compound, symmetry, case, functional, remark, result
ZrO2, Pca21, interstitial Pd, r2SCAN with HSE06 band edges, a further charge may be stable; a lower state may be missing, highest stable defect charge state 4 e; lowest stable net charge 0.00 e
amorphous In-Ga-Zn oxide (In:Ga:Zn = 3:2:1), -, "In atom (neighbours O at 2.10, 2.15, 2.16, 2.21, 2.24 and 2.28 Å; nearest metal Ga at 2.99 Å; 3.65 Å from the defect) at an O vacancy (charge +1; the missing O was bonded to 1 In, 1 Ga and 1 Zn; nearest metals Zn at 2.1 Å, In at 2.4 Å, Ga at 2.4 Å, Ga at 2.6 Å and Zn at 3.2 Å)", DFT (r2SCAN), not checked against measurements; a learned potential made the glass; this method's Ga and In couplings were 30 to 70% too small in two measured radicals; the isotropic part lacks core polarization; this form is never the stable one in HSE06, isotropic part of the ¹¹⁵In hyperfine tensor 48.9 MHz; principal hyperfine parameter Aii of ¹¹⁵In (smallest in magnitude) 47.8 MHz; principal hyperfine parameter Aii of ¹¹⁵In (second largest in magnitude) 48.2 MHz; principal hyperfine parameter Aii of ¹¹⁵In (largest in magnitude) 50.7 MHz
Y, P63/mmc, slip by 1/3[-1-123] on (11-22), DFT (r2SCAN), not checked against measurements, "unstable stacking fault energy γ_usf with relaxation only normal to the slip plane 686 mJ/m²; normalised shear displacement at the peak of the γ-line, out-of-plane relaxation only 0.71; ideal shear strength (atoms relaxed only normal to the slip plane) 5.84 GPa"
AlN, -, "Si(N) center, charge -1, defect conc. 1E20 cm-3, w/o free-carrier scattering", r2SCAN + T-matrix and Boltzmann transport, this method missed its lab check on dopants that give free carriers; the defect's scattering is probably a little low; the change in the bonds probably reaches beyond the atoms calculated, ⟨τph-def⁻¹⟩ at 2 THz (IFC perturbation only) 0.84 ns⁻¹; ⟨τph-def⁻¹⟩ at 3 THz (IFC perturbation only) 5.5 ns⁻¹; ⟨τph-def⁻¹⟩ at 4 THz (IFC perturbation only) 27 ns⁻¹; ⟨τph-def⁻¹⟩ at 6 THz (IFC perturbation only) 210 ns⁻¹; ⟨τph-def⁻¹⟩ at 8 THz (IFC perturbation only) 150 ns⁻¹; ⟨τph-def⁻¹⟩ at 12 THz (IFC perturbation only) 130 ns⁻¹
the reaction CC(CF3)O* → CF3CO* + C* on Rh(211), -, -, harmonic transition-state theory on r2SCAN+rVV10//rev-vdW-DF2, the same calculation in rev-vdW-DF2 missed its lab check on barriers; the slab's lower magnetic state isn't used, "log10 of the forward rate constant in s⁻¹ at 200 °C 0.6; log10 of the forward rate constant in s⁻¹ at 300 °C 2.8; log10 of the forward rate constant in s⁻¹ at 400 °C 4.4; lg(k_rev/s⁻¹) at 300 °C, site-normalised, unit coverages 0.6"
hexagonal La2O3, P-3m1, "Y on La's site, in its lowest form at each charge", hybrid DFT (HSE06), the supercell may bias an open shell's anisotropy; not checked against measurements, "(0/-1) charge transition level above the VBM at -1.5% hydrostatic volume change 5.174 eV; (0/-1) charge transition level above the VBM at +1.5% hydrostatic volume change 5.093 eV; thermodynamic transition level ε(0/-1) relative to the valence band maximum under -2% biaxial strain in the (001) plane 5.234 eV; thermodynamic transition level ε(0/-1) relative to the valence band maximum under +2% biaxial strain in the (001) plane 4.927 eV; (0/-1) charge transition level above the VBM at -1% strain under uniaxial stress along [100], most favorable defect orientation 5.109 eV; (0/-1) charge transition level above the VBM at +1% strain under uniaxial stress along [100], most favorable defect orientation 5.097 eV"
the reaction Co(tmeda)Cl2* → CoCl2* + tmeda* on Co/Si-terminated CoSi(100), -, tmeda: tetramethylethylenediamine, r2SCAN+rVV10//rev-vdW-DF2, this method puts whole depositions too far uphill; the energy of spin polarization is rev-vdW-DF2's; the slab's lower magnetic state isn't used, reaction energy at infinite separation of the adsorbed species -0.17 eV
tetragonal (P42/nmc) ZrO2 with Y on 6.25% of the cation sites and compensating vacancies on 1.56% of the O sites, -, "clamped to the polar phase's (111) plane at -1% biaxial strain, in its own lowest orientation, one quasi-random Zr30Y2O63 cell", DFT (LDA), not checked against measurements, ε∞ (mean) 5.51